DFT results

With DFT-PBE, we obtain for BaSr2Zr3O9 (space group P-3m1) a me* of 0.51 m₀.
With rSCAN, we obtain for LaPb2TaO6 (space group Fm-3m) a me* of 0.31 m₀.
Calculations on Sr2ZrSnO6 (space group P4/mmm) with AM05 (remark: doubtful) yield a me* of 0.39 m₀.
Calculations on InGaAl2N4 (space group Pm) with optB88-vdW yield a me* of 0.21 m₀.
With DFT-PBEsol, we obtain for a 2D slab of Zr2S3Se (lattice fixed to that of Sn2S3Se) a me* of 0.45 m₀.
With DFT-r2SCAN, we obtain for a sheet of W3S5Se a me* of 0.31 m₀.
Calculations on PbMg5S3Se3 (space group Cm) (under 8 GPa pressure) with MS2 yield a me* of 1.05 m₀.
With DFT-PBE, we obtain for lead pyrophosphate (Pb2P2O7) (space group P21/c) (+1.5% (001) biaxial strain) (remark: doubtful) a me* of 0.79 m₀.
With LAK, we obtain for CsRbHfF6 (space group P3m1) a me* of 0.58 m₀.
Calculations on 2H delafossite YCuO2 (under 3 GPa pressure) with DFT-PBEsol (remark: doubtful) yield a me* of 0.72 m₀.
Calculations on LiAg3O2 (space group Ibam) (+3.38% shear strain between [010] and [001]) with DFT-PBEsol yield a me* of 1.73 m₀.
With DFT (LDA), we obtain for Cs2PbSnBr6 (space group Fm-3m) a me* of 0.11 m₀.
Calculations on NaBiZr2O6 (space group P4mm) with DFT-PBE yield a me* of 1.02 m₀.
With DFT-PBEsol, we obtain for Ba3ZrTi2O9 (space group P4mm) a me* of 0.63 m₀.
Calculations on Cd2I3Cl (space group R-3m) with PBE+D3(BJ) yield a me* of 0.45 m₀.
Calculations on YInSi2O7 (space group C2) with DFT-r2SCAN yield a me* of 0.47 m₀.